First-principles data

CCSD(T) with measured sublimation enthalpies and rev-vdW-DF2's formation energy of the solid run on the reaction Rh(C2H4)2Cp(g) + 2 Al(CH3)3(g) → RhAl(s) + AlCp(g) + 3/2 CH2CHCCH(g) + 2 C2H4(g) + 6 H2(g) finished: reaction enthalpy at 298 K = 4.54 eV
r2SCAN+rVV10 run on α-cristobalite SiO2(101) with 4.9 single silanols per nm², etch step (*O)3Si(OH) + HBr(g) → (*O)3SiBr + H2O(g) (HBr replacing OH), 1.63 nm² cell finished: length of the newly formed Si-Br bond in the product = 2.21 Å
r2SCAN+rVV10//rev-vdW-DF2 run on the reaction Al(CH3)2Cl* → Al(CH3)2* + Cl* on Al-terminated γ-TiAl(110) precovered with 8.8 Cl per nm², 1.37 nm² cell (remark: the same calculation in rev-vdW-DF2 missed its lab check on clean surfaces' barriers; the barrier may be far too high, as the path may not begin at the reactant's lowest pose; the surface itself rearranges; counts from the reactant's rearranged layer; the search may have missed a lower arrangement of the layer; may include a further rebuilding of the surface; the layer is metastable; getting through the layer probably has a higher barrier; the slab's lower magnetic state isn't used; it binds differently on the clean surface) finished: transition-state energy relative to that on the clean surface, both referenced to the gas phase = 1.83 eV
harmonic transition-state theory on RPBE//rev-vdW-DF2 run on reaction Ru(cyclo[C(CHCH3)CHCHCHCH])(dmpd)* → Ru(dmpd)* + cyclo[C(CHCH3)CHCHCHCH]* on Ru(10-11), dmpd: 2,4-dimethylpentadienyl (remark: close to its periodic image, so may depend on the cell's size; the barrier may be too low, as DFT didn't follow the whole path; the saddle is mainly another motion than the bond's breaking) finished: log10 of the forward rate constant in s⁻¹ at 200 °C = 9.2, log10 of the forward rate constant in s⁻¹ at 300 °C = 9.8, log10 of the forward rate constant in s⁻¹ at 400 °C = 10.2
DFT (PBEsol) run on single Mo adatom on Ag(1 ML, pseudomorphic)/W(110) (remark: the same calculation in r2SCAN+rVV10 missed its lab check on metal adatoms; the clean slab's structure differs between functionals; the added element's arrangement is assumed) finished: E_ads (vs. isolated atom, negative = bound) = -2.632 eV
LAK on r2SCAN geometries run on amorphous-phase InGaZnO4, In atom (neighbours O at 2.08, 2.28, 2.31, 2.38 and 2.47 Å; nearest metal Zn at 2.92 Å; 2.24 Å from the defect) with the most spin in its sphere at an O vacancy holding two H (charge +1; as one H on metal and a hydroxyl; the missing O was bonded to 1 In and 2 Ga; nearest metals Ga at 2.0 Å, Ga at 2.2 Å, In at 2.3 Å, Zn at 2.9 Å and Zn at 3.0 Å) (remark: not checked against measurements; a learned potential made the glass; it may ionize in a larger cell; the isotropic part lacks core polarization; this form is never the stable one in HSE06) finished: A_iso(¹¹⁵In) = 6298 MHz, weakest principal hyperfine coupling to the indium-115 nucleus = 6228 MHz, middle eigenvalue of the In-115 hyperfine matrix (ordered by magnitude) = 6230 MHz, principal ¹¹⁵In hyperfine coupling constant of greatest magnitude = 6435 MHz
binary-encounter-Bethe (BEB) theory on Hartree-Fock orbitals with an ωB97M-V threshold run on gaseous Ni(CO)3(NH3), name: amminetricarbonylnickel (remark: not checked against measurements; its ionization threshold is unsure; Hartree-Fock's electronic state may differ from DFT's) finished: total electron-impact ionization cross section Q_ion(50 eV) = 11.9 Å², total electron-impact ionization cross section Q_ion(70 eV) = 13.6 Å², total electron-impact ionization cross section Q_ion(100 eV) = 14.3 Å², total electron-impact ionization cross section Q_ion(200 eV) = 12.9 Å², total electron-impact ionization cross section Q_ion(500 eV) = 8.49 Å², total electron-impact ionization cross section Q_ion(1000 eV) = 5.43 Å²
r2SCAN+SOC run on AlC3Ta4 MAX phase, r2SCAN structure finished: v_F (Fermi-surface average) = 4.28 ×10⁵ m/s
r2SCAN-D4//ωB97X-D3(BJ) run on gas-phase dissociation RhCp(SMe2) → Rh(SMe2) + Cp (remark: not checked against measurements; a ground state's spin is unsure) finished: BDE at 0 K = 3.25 eV
HSE06-D3(BJ)//r2SCAN+rVV10 run on hydroxylated rutile SnO2(110), with 4.7 terminal OH and 4.7 bridging OH per nm², reaction O-H* + (O)2Sn(NMe2)2* → (O)3Sn(NMe2)* + HNMe2 (later ligand exchange; following O-H* + Sn(NMe2)4 → O-Sn(NMe2)3* + HNMe2 and then O-H* + O-Sn(NMe2)3* → (O)2Sn(NMe2)2* + HNMe2; the grafted Sn is bonded to two O of the surface), 1.29 nm² cell (remark: r2SCAN+rVV10 missed its lab check on barriers; no saddle was found; sensitive to the slab's thickness; the proton has already passed before the step; the starting fragment isn't quite the equation's) finished: activation energy = 1.96 eV
ωB97M-V/C-PCM//B3LYP-D4 run on HF2⁻-induced Si-Si cleavage in water of the SiH2-SiH2 linkage in the cyclic a-Si model cluster SiH2(SiH2)3, 3 further explicit waters, etchant at 1 mol/L, associative path (remark: this method missed its lab check) finished: free energy of activation ΔG_act (25 °C, max. rise from reactants or any prior minimum) = 55.9 kJ/mol, base-10 logarithm of the per-bond Eyring rate in s⁻¹ at 25 °C and an etchant concentration of 1 mol L⁻¹ = 3.0
HSE06 hybrid DFT run on shandite-type Pb2Pd3Se2, r2SCAN structure finished: ρ₀λ product along a (constant mean free path approximation) = 45.2 ×10⁻¹⁶ Ω m², ρλ along the c axis at constant λ = 51.4 ×10⁻¹⁶ Ω m², ρ·λ (constant-MFP model, with ρ taken as 3/Tr σ) = 47.1 ×10⁻¹⁶ Ω m²
ωB97M-V//ωB97X-D3(BJ) run on GeCl(OH) + OH⁺ product channel in the gas-phase dissociation of GeCl(OH)2⁺ (remark: not checked against measurements) finished: dissociation energy D_0 = 7.00 eV
LAK ΔSCF on r2SCAN geometries run on amorphous In-Ga-Zn oxide (In:Ga:Zn = 5:1:6), Zn atom (with a share of the trapped electrons; neighbours O at 1.90, 1.93 and 2.05 Å; nearest metal In at 2.64 Å; 4.1 Å from the defect) at interstitial H (charge -1; as a hydroxyl; nearest metals Zn at 2.1 Å, In at 2.4 Å, Zn at 2.5 Å, Zn at 2.6 Å and Zn at 2.9 Å) (remark: not checked against measurements; a learned potential made the glass; the structure isn't a minimum in HSE06; it may ionize in a larger cell; metals trap two of the electrons, and in HSE06 such forms are almost never as stable as charge +1; includes a lasting rearrangement of the glass; without the cell's charged background, about 0.2 eV higher per unit of positive charge) finished: zinc 2p core-level binding energy minus its mean value in the film without defects = -0.42 eV
PBE0-D3(BJ)/SMD//B3LYP-D4 run on Si-N bond scission by aqueous H3PO4 in Si(NH2)F2-NH2 (a model cluster for Si3N4), 3 further explicit waters, etchant at 1 mol/L, associative path (remark: this method missed its lab check; in ωB97M-V/SMD it lies below a neighboring minimum, so is no barrier from that side) finished: ΔG‡(TS2, H transfer) measured from the separated reactants at 25 °C = 18.4 kJ/mol, Gibbs energy at 25 °C of transition state 5 (2 hydrogen transfers) with respect to the infinitely separated reactants = -82.7 kJ/mol
r2SCAN+rVV10 run on single Cu adatom on the Rh(100) surface (remark: this method missed its lab check on metal adatoms; the program warned about an electronic state) finished: E_ads (vs. isolated atom, negative = bound) = -3.979 eV